Al3As4Ga4Sb3 in P1, triclinic, substitutional Ge on the As site (site 3 of 4), substitution level 1/8 by PBEsol+D3 (remark: doubtful: it includes the strain energy of another functional's geometry) => ΔE_sub 1.0 eV
CaVB4 in P6/mmm, Ti substituting for V, 1 in 4 by optB88-vdW (remark: doubtful: it includes the strain energy of another functional's geometry) => ΔE_sub -0.8 eV
D022 tantalum trialuminide, substitutional La on the Ta site, substitution level 1/9 by OFR2 (remark: doubtful: it includes the strain energy of another functional's geometry) => ΔE_sub 2.0 eV
Ir3Ni5Si8 in Cm, monoclinic, substitutional Pt on the Ir site (6-fold site), substitution level 1/6 by LDA (remark: doubtful: it includes the strain energy of another functional's geometry) => ΔE_sub 0.2 eV
Al3As3InP in Pmm2, orthorhombic, substitutional Ga on the Al site (site 3 of 3), substitution level 1/12 by r2SCAN+D3(BJ)-ATM => ΔE_sub 0.4 eV
rhombohedral LN in R3c, rhombohedral, substitutional H on the Li site, substitution level 1/14 by r²SCAN => ΔE_sub 2.5 eV
fluorite-type PtSn2 in Fm-3m, V substituting for Pt, 1 in 8 by r²SCAN (remark: doubtful) => ΔE_sub 1.6 eV
CdTe (cadmium telluride), substitutional Gd on the Cd site, substitution level 1/16 by GGA-PBEsol (remark: doubtful) => ΔE_sub -0.9 eV
AuC2Ti4Zn in P-6m2, hexagonal, substitutional N on the C site, substitution level 1/8 by GGA-PBEsol => ΔE_sub -2.3 eV
hexagonal WC in P-6m2, Re substituting for W, 1 in 18 by GGA-PBEsol => ΔE_sub 0.1 eV
Al2CuNb in P4/mmm, tetragonal, substitutional Zn on the Cu site, substitution level 1/8 by MACE-MPA-0 (machine-learned potential) => ΔE_sub 0.1 eV
Ca3Cu3Zn8 in C2/m, monoclinic, substitutional Ga on the Zn site (5-fold site), substitution level 1/16 by GGA-PBEsol => ΔE_sub -0.4 eV
2H-niobium diselenide in P63/mmc, hexagonal, substitutional Br on the Se site, substitution level 1/16 by rVV10 => ΔE_sub -0.8 eV
Fe3Al2Ge in P63/mmc, Ni substituting for Fe, 1 in 18 by r2SCAN+rVV10 (remark: doubtful: it includes the strain energy of another functional's geometry) => ΔE_sub -0.3 eV
Ag3Ca2O6Ru in C2/m, monoclinic, substitutional Zn on the Ag site (3-fold site), substitution level 1/9 by GAM (remark: not the ground state; doubtful: it includes the strain energy of another functional's geometry) => ΔE_sub -1.0 eV
AlGaRu4Sc2 in P4/mmm, tetragonal, substitutional Cd on the Ga site, substitution level 1/4 by r²SCAN => ΔE_sub 1.9 eV
B4GaP4Sb in I-4, tetragonal, substitutional Si on the P site, substitution level 1/16 by MS1 (remark: doubtful: it includes the strain energy of another functional's geometry) => ΔE_sub 1.9 eV
BiCl6Li2Rb in R-3, rhombohedral, substitutional Si on the Bi site, substitution level 1/4 by GGA-PBEsol => ΔE_sub 1.2 eV
BeZnS2 in P-4m2, Te substituting for S, 1 in 16 by r²SCAN => ΔE_sub 1.8 eV
H5PtRb3 in P4/mbm, tetragonal, substitutional Ga on the Pt site, substitution level 1/4 by r²SCAN (remark: doubtful: two programs disagree under PBEsol) => ΔE_sub 2.5 eV
AsCu3Se4 in I-42m, tetragonal, substitutional Cd on the As site, substitution level 1/4 by AM05 (remark: doubtful: it includes the strain energy of another functional's geometry) => ΔE_sub -0.5 eV
scheelite-type SrMoO4 in I41/a, Ce substituting for Mo, 1 in 4 by GGA-PBEsol => ΔE_sub 2.2 eV
Mg3NbCo8 in P3m1, Cu substituting for Mg (next to 12 Co, 3 Mg and 1 Nb), 1 in 9 by r²SCAN => ΔE_sub 0.5 eV
AuCrSe4 in P2/m, monoclinic, substitutional Ta on the Cr site, substitution level 1/4 by mBEEF (remark: doubtful: it includes the strain energy of another functional's geometry) => ΔE_sub 0.8 eV